Task: estimate the DD-r2SCANH result for ordered WSe1.25S0.25Te0.5 [P1].
Answer: calculated VBM–CBM gap 1.35 eV

In experiments on ZrSiO4 (I41/amd), the band gap is 6.5 eV (body-centred tetragonal, approximate).
Task: estimate the HSEsol result for zircon-type ZrSiO4.
Answer: calculated VBM–CBM gap 6.54 eV